Computed values

Compound  Symmetry  Functional  Volume per atom [Å³ per atom]
Ir₃Si  P4/mbm  r²SCAN  14